Calculated properties

- Ga₂Ag₂GeO₆ [C2/m, #12], at 12 GPa: PBEsol cell parameter a 4.956 Å, unit-cell edge length b 8.597 Å, lattice parameter c 5.792 Å, density 7.061 g/cm³, mean NN distance 1.940 Å, minimum first-shell coordination distance d_min of Ga 1.950 Å
- MgB2S4 [I4/m]: r2SCAN average ε_∞ 5.007, direction-averaged n(0) 2.238, Δn (n_e − n_o) 0.229
- Ba2LaTaO6 [R-3]: HSE06 calculated energy band gap 5.16 eV
- W2MoSi [P42/mmc]: LDA (VWN) mean density of states in a window of roughly ±0.2 eV centred on E_F 0.458 states/eV per atom